DFT results

Within r2SCAN meta-GGA, an In atom (bonded to 5 O; 3.43 Å from the defect) at an O vacancy (charge +2; the missing O was bonded to 1 In and 2 Ga; nearest metals Ga at 1.9 Å, Ga at 2.1 Å, In at 2.4 Å, In at 3.4 Å and In at 3.6 Å) in amorphous In-Ga oxide (In:Ga = 1:1) (remark: not checked against measurements; a learned potential made the glass; without the cell's charged background, about 0.2 eV higher per unit of positive charge; with the core hole its sign may differ) is found to have an initial-state contribution to the In 1s binding energy shift from the average over In atoms in the defect-free film of 0.77 eV and an initial-state In 1s core-level binding energy shift relative to the same atom in the defect-free structure of 0.40 eV.

Within r2SCAN meta-GGA, an In atom (bonded to 6 O; 3.37 Å from the defect) at interstitial H (charge -1; as a hydroxyl; nearest metals Zn at 2.3 Å, Zn at 2.4 Å, Ga at 2.7 Å, Zn at 2.9 Å and Ga at 3.0 Å) in amorphous mixed oxide of indium, gallium and zinc in the atomic proportions 2:1:3 (remark: not checked against measurements; a learned potential made the glass; it may ionize in a larger cell; metals trap two of the electrons, and in HSE06 such forms are almost never as stable as charge +1; without the cell's charged background, about 0.2 eV higher per unit of positive charge; with the core hole its sign may differ) is found to have an initial-state contribution to the In 1s binding energy shift from the average over In atoms in the defect-free film of -0.28 eV and an initial-state In 1s core-level binding energy shift relative to the same atom in the defect-free structure of -0.05 eV.